First-principles data

Crystal & Space group & System & Theory & Remark & Result \\
\hline
Pt7Cu & Fm-3m & Sb substituting for Cu, 1 in 4 & PET-OMat-S (machine-learned potential) & - & ΔE$_{sub}$ -0.25 eV \\
cubic ScHfIrCo & F$\bar{4}$3m, #216 & neutral Ir antisite on the Hf site, relative to the pure elements, supercell of 32 atoms & r2SCAN & - & energy of formation 1.94 eV \\
tetragonal Ti$_2$Co & I4/mmm, #139 & (110) surface plane, 10.4 Å thick & r2SCAN & doubtful & WF 3.99 eV \\
tetragonal Zr$_2$PdSb$_3$ & P$\bar{4}$m2, #115 & Ti at the Zr position, 25% Ti doping & r2SCAN & - & D(E) averaged from about 0.4 eV below to about 0.4 eV above E$_F$ 0.529 states/eV per atom \\